DFT results

Fe2YGeC (space group Cmcm), without spin polarization by r2SCAN → density 7.03 g/cm³, cohesive energy 5.24 eV/atom, states at Fermi level 0.715 per eV per atom
Ga6RuMn (space group Cmmm) by r2SCAN → density 7.01 g/cm³, energy above competing phases 48 meV/atom, cohesive energy 3.55 eV/atom
Cu2GaGe (space group P21/m) by r2SCAN → density 7.21 g/cm³, energy above competing phases 46 meV/atom, cohesive energy 3.67 eV/atom, states at Fermi level 0.21 per eV per atom
ZnScNb2N5 (space group C2/m) by r2SCAN → density 5.67 g/cm³, energy above competing phases 109 meV/atom, cohesive energy 5.79 eV/atom, states at Fermi level 0.13 per eV per atom
Nb3N2 (space group P6_322) by r2SCAN → density 8.20 g/cm³, energy above competing phases 57 meV/atom, cohesive energy 6.88 eV/atom, states at Fermi level 0.46 per eV per atom
As2TeS2 (space group Cmc2_1) by optB86b-vdW → density 4.25 g/cm³, energy above competing phases 59 meV/atom
PdIr2Ge (space group Cmcm) by r2SCAN → density 14.86 g/cm³, energy above competing phases 195 meV/atom, cohesive energy 5.64 eV/atom, states at Fermi level 0.75 per eV per atom
BeMg2SiBPN6 (space group P1) by r2SCAN → density 3.28 g/cm³, cohesive energy 5.35 eV/atom
Fe2SrO5 (space group Pm) by r2SCAN+U → density 4.77 g/cm³, energy above competing phases 172 meV/atom, states at Fermi level 0.19 per eV per atom
Au2SbI (space group P-3) by r2SCAN+rVV10 → density 9.32 g/cm³, energy above competing phases 93 meV/atom, cohesive energy 3.01 eV/atom, states at Fermi level 0.21 per eV per atom
SnS3 (space group P2_1/m) by r2SCAN+rVV10 → density 3.65 g/cm³, energy above competing phases 24 meV/atom, cohesive energy 3.54 eV/atom
IrMnCsH6 (space group P2_12_12_1) by r2SCAN → density 5.93 g/cm³, energy above competing phases -13 meV/atom, cohesive energy 3.07 eV/atom
Zn4YGe2 (space group P6_3/mmc) by r2SCAN → density 6.00 g/cm³, energy above competing phases 89 meV/atom, cohesive energy 2.81 eV/atom, states at Fermi level 0.20 per eV per atom
SbSe3 (space group P-1) by r2SCAN → density 4.87 g/cm³, energy above competing phases 16 meV/atom, cohesive energy 2.70 eV/atom
Al2MoTi (space group Immm) by r2SCAN → density 5.34 g/cm³, cohesive energy 4.76 eV/atom, states at Fermi level 0.36 per eV per atom
Ga2Mg2O5 (space group C2/m) by r2SCAN → density 4.96 g/cm³, energy above competing phases 13 meV/atom, cohesive energy 5.10 eV/atom